Ta5W3 [P4/mmm], neutral W-on-Ta antisite (site 1 of 3), 32-atom cell / r2SCAN / mean outward displacement of first-shell atoms from the defect site: -0.022 Å / maximum host-atom displacement: 0.022 Å
cubic Ni6Zn2C(111) [Fm-3m, no. 225], 8.3-Å-thick slab / r2SCAN (remark: doubtful) / electronic DOS in a window of about ±0.2 eV centered on the Fermi energy: 0.644 states/eV per atom
HgAl2Po4 [I-4], Te substituting for Po, 1 in 20 / r2SCAN / substitution energy: -0.37 eV
monoclinic dicalcium silicate (Ca2SiO4) [C2/c, no. 15], (001) face, 11.9-Å-thick slab / r2SCAN+rVV10 / electron affinity (EA): 2.28 eV
TiSn3S7Se [R3m] / MS2 / calculated largest energy gap near the Fermi level: 0.773 eV / calculated HOMO-LUMO energy gap ΔEHL: 0.773 eV
trigonal CsHgInCl6(11-20) [P312, no. 149], 13.5-Å-thick slab / HSE06 / ionization potential: 8.19 eV
cubic iron monosilicide (FeSi) [Pm-3m, no. 221], (110) face, 17.4-Å-thick slab / WC (remark: doubtful: it includes the strain energy of another functional's geometry) / specific surface energy: 1.96 J m-2
tetragonal HfCo2BSi [I4mm, no. 107] / PBEsol+DMFT / max. long-lived d moment (PM state): 0.112 μB / max. d-shell μ_inst: 1.389 μB / mass enhancement factor: 1.196
Nb2MoAlC2 [P3m1], neutral Mo-on-Al antisite (next to 6 Al, 3 Mo and 3 Nb), 48-atom cell / PBEsol / electronic DOS in a window of about ±0.4 eV centered on the Fermi energy: 0.462 states/eV per atom
orthorhombic YGe(100) [Pnma, no. 62], 3.9-Å-thick slab / LDA (remark: doubtful: it includes the strain energy of another functional's geometry) / specific surface energy: 1.80 J m-2
tetragonal Ti4In2C [I41/amd, no. 141] / HSE06 / electronic DOS in a window of about ±0.4 eV centered on the Fermi energy: 0.559 states/eV per atom
tetragonal HfZrMoRh [P4mm, no. 99] / r2SCAN / lattice constant a: 3.290 Å / cell parameter along the c axis: 6.592 Å